1. α-cristobalite SiO2(101) with 4.9 single silanols per nm², loss peak (mostly the O-H stretch of OH bonded to Si) in the infrared difference spectrum (after less before, reacting groups only, field normal to the surface, 20 cm-1 line width) of the step O-H* + SiH3(NiPr2) → O-SiH3* + HNiPr2, 1.6 nm² cell: r2SCAN+rVV10 (remark: such values missed their lab check in r2SCAN+rVV10; the product may have lower forms) ν̃_harm 3773 1/cm
2. H-covered Si(110), band of the Si-H stretch of SiH bonded to three Si (2 modes per cell) at the reacting site before the step H* + H* → H2(g) (at two bonded surface atoms (Si-H and Si-H)), 1.3 nm² cell: r2SCAN+rVV10 intensity-weighted average harmonic wavenumber 2143 1/cm, Morse-corrected vibrational frequency 2063 1/cm, ν̃_harm with H replaced by ²H 1541 1/cm